Computed values

rearranged model of OH-containing a-Al₂O₃ with HCl adsorbed at an areal density of 0.9 nm⁻², periodic surface cell, 1.11 nm² in area / r2SCAN+rVV10 (remark: a rebuilt layer, which a real surface needn't reach; one patch of a glass that a learned potential made) / highest occupied level of the slab's upper half (relative to vacuum) -6.82 eV / lowest unoccupied level of the slab's upper half (relative to vacuum) -2.45 eV
otherwise Cl-covered Si(001) with a (2×1) reconstruction, reaction C2H4(g) → C2H4* (addition to dangling bonds; one C atom bonds to each site) at the two atoms of one dimer (bare Ge and bare Ge), slab model with a 2.36 nm² lateral cell / HSE06-D3(BJ)//r2SCAN+rVV10 (remark: r2SCAN+rVV10 missed its lab check on barriers) / activation barrier (from the adsorbed state) 0.31 eV / transition-state energy (relative to the separated reactants) -0.71 eV / reverse barrier 1.11 eV
zinc-blende InSb (F-43m), interstitial Fe, in the growth that favours it most, with chemical potentials relative to the elements of 0 eV for Fe / r2SCAN+rVV10 with HSE06 band edges (remark: an unsure finite-size correction; a lower state may be missing; not checked against measurements) / formation energy with Fermi level at valence band top (charge +2) 1.63 eV / formation energy with Fermi level at valence band top (charge +1) 1.66 eV / formation energy with Fermi level in mid gap 1.84 eV
NiAl (Pm3̄m), suspended (111)-oriented film, 0.74 nm in thickness,, 9 atomic layers, Al-terminated on both sides, ordered N adlayer of 7.1 atoms/nm² on the top surface, T = 300 K, transport along [12̄1] / PBEsol on rescaled r2SCAN geometries (remark: not checked against measurements) / ballistic conductance per width (Fermi level shifted by -0.2 eV) 4.90 G₀/nm / ballistic conductance per width (Fermi level shifted by -0.1 eV) 5.53 G₀/nm / ballistic conductance per width (Fermi level shifted by +0.1 eV) 5.23 G₀/nm / ballistic conductance per width (Fermi level shifted by +0.2 eV) 4.57 G₀/nm
the (312) twin boundary in C11b WSi2 / LAK + Landauer transport (remark: the same calculation in r2SCAN missed its lab check on pure metals' clean boundaries; sensitive to the cell, as the crystal has few channels) / specific resistance 5.12 fΩ m² / mean electron reflection probability 40.9 % / Landauer conductance per area 0.07995 ×10¹⁵ S/m²
intralayer O interstitial in free-standing monolayer BiOCl / r2SCAN+rVV10 with spin–orbit coupling (remark: the same atoms are lower as another defect; such values missed their lab check) / transition level above valence band (0/-1) 3.15 eV / transition level below conduction band (0/-1) -0.30 eV / transition level relative to the vacuum level (0/-1) -4.59 eV / transition level above valence band (+2/0) 0.23 eV / transition level below conduction band (+2/0) 2.62 eV / transition level relative to the vacuum level (+2/0) -7.51 eV
gas-phase reaction MoCp(allyl)(CO)2 + NH3 → Mo(allyl)(NH2)(CO)2 + CpH / transition-state theory on CCSD(T)//PBE0-D3(BJ) (remark: not checked against measurements; the barrier from the reactants' complex may be much higher) / log10 of the rate per molecule in s⁻¹ under 100 Pa of the co-reactant (200 °C) -22.5 / log10 of the rate per molecule in s⁻¹ under 100 Pa of the co-reactant (300 °C) -18.2 / log10 of the rate per molecule in s⁻¹ under 100 Pa of the co-reactant (400 °C) -15.1
otherwise H-terminated 4H-SiC(0001̄) with bilayer steps, reaction Cl* + H* → HCl(g) (recombinative desorption) at an atom of a step's edge and a top atom bonded to it (Si-Cl and C-H), slab model with a 2.62 nm² lateral cell / rev-vdW-DF2//r2SCAN+rVV10 (remark: r2SCAN+rVV10 missed its lab check on barriers; the saddle may be that of another motion) / activation barrier 3.51 eV / reverse barrier (from the adsorbed products) 0.09 eV / overall barrier (largest rise from any state to a later one, desorption included) 3.74 eV
reaction 2 Ni(dmap)2(g) + 2 SiCl4(g) → Ni2Si(s) + 2 CH3N(CH3)CH2C(CH3)O(g) + 2 CH3NCH2(g) + SiCl2(g) + 3 C2H2(g) + 6 HCl(g) + 2 H2O(g), dmap: 1-dimethylamino-2-propoxide / r2SCAN+rVV10//rev-vdW-DF2 (remark: this method missed its lab check, putting depositions too far uphill) / electronic reaction energy 17.23 eV / reaction free energy with each gas at 1 bar (200 °C) 5.88 eV / reaction free energy with each gas at 1 bar (300 °C) 3.81 eV / reaction free energy with each gas at 1 bar (400 °C) 1.74 eV
SiCl4 adsorbed on W(110), with half a layer of O in threefold hollows (2×1), coverage 0.88 per nm², intact / r2SCAN+rVV10 (remark: at best metastable, as a reacted form is lower in r2SCAN+rVV10) / net Bader charge on the adsorbate 0.00 e / work function change on adsorption -0.29 eV
Mg_4 on clean Ti-terminated TiN(111), most stable configuration found, no reaction with the surface / RPBE (remark: the same calculation in r2SCAN+rVV10 missed its lab check; the program warned about an electronic state; the slab's magnetism may be an artefact) / binding energy per atom against isolated adatoms (positive if bound) 0.09 eV / energy to detach one atom as an isolated adatom 0.19 eV
AlN (wurtzite), In content 33.3% of cation sites, single-domain, fully relaxed Al₃₂In₁₆N₄₈ supercell, one special quasi-random structure / DFT (LDA) (remark: not checked against measurements) / elastic constant C11 323 GPa / elastic constant C12 132 GPa / elastic constant C13 107 GPa / elastic constant C33 332 GPa / elastic constant C44 85 GPa
Hf₀.₅Zr₀.₅O₂ (polar orthorhombic, No. 29) doped with Ga and Ta on 3.12% and 3.12% of the cation sites respectively, zero external stress, random alloy modelled by one Hf₁₅Zr₁₅GaTaO₆₄ SQS / r2SCAN+rVV10 / effective coordination number of Ga 5.5 / mean bond length of Ga 2.023 Å / effective coordination number of Hf 6.7 / mean bond length of Hf 2.129 Å / effective coordination number of Zr 6.7 / mean bond length of Zr 2.143 Å
zinc-blende InP (F-43m), B on In's site, neutral, 1e20 defects/cm³ / HSE06 (partly with r2SCAN force constants) + T-matrix and Boltzmann transport (remark: the same calculation in r2SCAN missed its lab check) / reduction of the lattice thermal conductivity at 300 K 60 % / added thermal resistivity at 300 K 21 m K/kW
a-InGaZnO₄ model prepared by cooling at 270 K/ps, O atom (of a hydroxyl; neighbours Zn at 2.04 Å (which has 4 O), Zn at 2.08 Å (4 O), Ga at 2.17 Å (3 O); H at 0.979 Å; 0.98 Å from the defect) at interstitial H (charge -1; as a hydroxyl; nearest metals Zn at 2.4 Å, Zn at 2.5 Å, Ga at 2.5 Å, Zn at 2.9 Å and Zn at 3.1 Å) / HSE06 on r2SCAN geometries (remark: such values missed their lab check; a learned potential made the glass; metals trap two of the electrons, and in HSE06 such forms are almost never as stable as charge +1) / quadrupole coupling C_Q of ¹⁷O -5.39 MHz / field-gradient asymmetry η 0.79
hydroxylated bixbyite Y2O3(111), with 3.1 bridging OH per nm², reaction O-H* + MoO2Cl2 → O-MoO2Cl* + HCl (first ligand exchange), 1.94 nm² cell / transition-state theory on HSE06-D3(BJ)//r2SCAN+rVV10 (remark: r2SCAN+rVV10 missed its lab check on barriers; a higher saddle may lie on the way; a lower path may exist) / log10 of the rate constant of crossing the barrier in s⁻¹ (from the adsorbed state, 100 °C) -10.2 / log10 of the rate constant of crossing the barrier in s⁻¹ (from the adsorbed state, 200 °C) -5.2 / log10 of the rate constant of crossing the barrier in s⁻¹ (from the adsorbed state, 300 °C) -2.0 / log10 of the rate constant of crossing the barrier in s⁻¹ (from the adsorbed state, 400 °C) 0.3
half-OH, half-H terminated Si(100)-(2×1) surface (one of each per dimer, every OH on the same side of the row) with Cl in place of 1.7 OH per nm², periodic surface cell, 1.18 nm² in area / r2SCAN+rVV10 (remark: from a provisional projection) / mean ICOHP of the intact back bonds to Si before the modification (surface Si bonded to 1 Cl of the added atoms) -5.38 eV / mean ICOHP of the intact back bonds to Si after the modification (surface Si bonded to 1 Cl of the added atoms) -5.35 eV
methylated amorphous SiO₂ with 2.8 × 10¹⁴ Si-CH₃/cm² and 1.4 × 10¹⁴ OH/cm² (SiOCH model), reaction BuPO3H2 → O2P(OH)Bu* + H* (by O-H scission, opening one of the surface's Si-O bonds; BuPO3H2 = butylphosphonic acid), at a gas pressure of 10 Pa, in a 1.45 nm² simulation cell / transition-state theory on rev-vdW-DF2//r2SCAN+rVV10 (remark: this method missed its lab check on sticking probabilities; a lower path may exist; one patch of a glass that a learned potential made; the slab may have a lower form; with estimated vibrations) / log10 of the rate constant of the reaction from the adsorbed state in s⁻¹ (250 °C) -3.3
CH₂CCCCH₂* on Co/Si-terminated CoSi₂(110) / r2SCAN+rVV10//rev-vdW-DF2 (remark: the same calculation in rev-vdW-DF2 missed its lab check) / adsorption energy (negative if bound) -3.72 eV / formation energy (against CH4(g) and H2(g)) 6.41 eV
polar orthorhombic (Pca21) ZrO2 with Mg on 3.12% of the cation sites and compensating vacancies on 1.56% of the O sites, clamped to the polar phase's (111) plane at -1% biaxial strain, in its own lowest orientation, one quasi-random Zr31MgO63 cell / DFT-r2SCAN (remark: not checked against measurements) / energy relative to the polar Pca21 film 0.0 meV per formula unit
Ru (P6₃/mmc), vacancy-mediated jump of one Ni solute atom into an adjacent vacant Ru site, jump vector (1, 1, 0) in fractional coordinates, jump length 2.7 Å / DFT-r2SCAN (remark: not checked against measurements) / energy barrier 1.51 eV
AlH(CH₃)Br adsorbed at the Al-terminated γ-TiAl(110) surface / r2SCAN+rVV10//rev-vdW-DF2 (remark: the same calculation in rev-vdW-DF2 missed its lab check; some starts fell apart, so it may be short-lived; the slab's lower magnetic state isn't used) / adsorption energy (negative if bound) -2.04 eV / formation energy (against Al(s), HBr(g), CH4(g) and H2(g)) -1.98 eV
wurtzite AlN with 8.33% Zn and 8.33% Si on the cation sublattice, (0001) layer, +2% biaxial strain, one quasi-random Al₄₀Zn₄Si₄N₄₈ structure, lowest polarization-inversion path found with no constraint on the path, 48 formula units / r2SCAN+rVV10 (remark: not checked against measurements) / switching barrier 82.2 meV per formula unit
reaction Pt(acac)2* + H* → Pt(acac)* + Hacac* on Si-terminated PtSi(011) (axes b < a < c), Hacac: acetylacetone (enol), acac: acetylacetonate / r2SCAN+rVV10//rev-vdW-DF2 (remark: this method puts whole depositions too far uphill) / reaction energy (each species adsorbed separately) -2.95 eV
reaction CF₃CH₂CHF₂(g) + e⁻ → CF₃CH₂CHF⁺(g) + F(g) + 2e⁻, parent molecule: 1,1,1,3,3-pentafluoropropane / r2SCAN-D4//ωB97X-D3(BJ) / thermochemical threshold energy at 0 K 13.49 eV
gas-phase reaction RuH2(CO)4 → RuH2(CO)3 + CO / CCSD(T)//PBE0-D3(BJ) / bond dissociation enthalpy at 298 K 152.7 kJ/mol
P63mc 4H-SiC with 0.781% substitution of Si by Al (3.8×10²⁰ cm⁻³), periodic supercell, dopant charge state q = 0, h site next to 4 C, undoped r2SCAN cell parameters, site point group 3m, SOC not included / TASK on r2SCAN geometries (remark: not checked against measurements; another form is close in energy, and other methods may prefer it) / Fermi level below the valence band edge (undoped host with as many holes in jellium) 0.087 eV
amorphous In-Ga-Zn oxide (In:Ga:Zn = 10:1:1), In atom (bonded to 6 O; to 5 O without the defect; 2.84 Å from the defect) at interstitial H (charge -1; as a hydroxyl; nearest metals In at 2.5 Å, In at 2.8 Å, In at 2.8 Å, Ga at 2.8 Å and Zn at 2.9 Å) / HSE06 on r2SCAN geometries (remark: such values missed their lab check, which had only other elements; a learned potential made the glass; it may ionize in a larger cell; metals trap two of the electrons, and in HSE06 such forms are almost never as stable as charge +1; includes a lasting rearrangement of the glass) / quadrupole coupling C_Q of ¹¹⁵In -103 MHz
reaction 26 NiSi(s) + Ni(dmap)2(g) → 27/2 Ni2Si(s) + 1/2 Si3N4(s) + SiO2(s) + 10 SiC(s) + 12 H2(g), dmap: 1-dimethylamino-2-propoxide / RPBE//rev-vdW-DF2 (remark: this method missed its lab check, putting depositions too far uphill) / electronic reaction energy -4.51 eV / reaction free energy with each gas at 1 bar (200 °C) -13.05 eV / reaction free energy with each gas at 1 bar (300 °C) -14.31 eV / reaction free energy with each gas at 1 bar (400 °C) -15.55 eV
perovskite-type GdScO₃, 0% biaxial strain in the (001) film plane, Pnma symmetry, axes of the pseudocubic cell with a ≤ b / PBEsol on r2SCAN+rVV10 geometries (remark: this method missed its lab check; functionals give different space groups) / optical permittivity along a 4.93 / optical permittivity along b 4.67 / optical permittivity along c 4.93
InAs (F-43m) at a substitutional C doping level of 2.8×10²⁰ cm⁻³ (As-site dopant fraction x = 1.56%), ordered neutral dopants, r2SCAN+rVV10 lattice parameters of the pristine host, spin-orbit coupling neglected / DFT-r2SCAN (remark: not checked against measurements) / Fermi level below the valence band edge 0.111 eV / Fermi level below the conduction band edge 0.203 eV
chlorinated monoclinic HfO2(-111), with 2.3 terminal Cl and 6.9 bridging Cl per nm², surface O atom (bonded to 3 Hf; 2.8 Å below the surface's top heavy atom; one of 9 alike) / PBEsol ΔSCF on r2SCAN+rVV10 geometries (remark: its lab check passed, but had no case like this) / core-level O 1s binding energy (from the vacuum level, calibrated to one measured line) 536.73 eV / core-level O 1s binding-energy shift (relative to the substrate's own line) -0.33 eV